PdIn2F5 (P4/mmm) / vdW-DF-cx / density of states within about 0.2 eV of the Fermi level: 0.068 states/eV per atom
V2Pb (I4/mmm) / rSCAN / density of states within about 0.2 eV of the Fermi level: 0.633 states/eV per atom / mean Fermi velocity: 3.084 10⁵ m/s
SrMgAg5 (I-4m2), (001) biaxial strain, ε = +1% / r²SCAN+SOC / density of states within about 0.2 eV of the Fermi level: 0.364 states/eV per atom
In2GeO (I-42d) / DFT (PBEsol) (remark: doubtful: the average over energy may be far from the value at the Fermi level itself, and can even change the other way) / density of states within about 0.2 eV of the Fermi level: 0.110 states/eV per atom
CoPt2PdSi4 (Pm) / r2SCAN meta-GGA (remark: doubtful: the average over energy may be far from the value at the Fermi level itself, and can even change the other way) / density of states within about 0.2 eV of the Fermi level: 0.236 states/eV per atom
Mn2CoGe (P4/mmm), (001) biaxial strain, ε = -1.5% / DFT (PBEsol) / density of states within about 0.2 eV of the Fermi level: 0.908 states/eV per atom / mean Fermi velocity: 2.216 10⁵ m/s / spin polarisation near the Fermi level: -17.06 % / largest spin moment on one atom: 2.140 μB / magnetocrystalline anisotropy (positive for an easy axis): 0.067 meV/atom / magnetocrystalline anisotropy per volume (positive for an easy axis): 0.949 MJ/m³
Sb (Pm-3m) / DFT-LDA / density of states within about 0.2 eV of the Fermi level: 0.485 states/eV per atom / mean Fermi velocity: 16.10 10⁵ m/s
FePt2Pd6 (C2/m) / DFT (PBEsol) / density of states within about 0.2 eV of the Fermi level: 1.097 states/eV per atom / spin polarisation near the Fermi level: -8.21 % / largest spin moment on one atom: 3.338 μB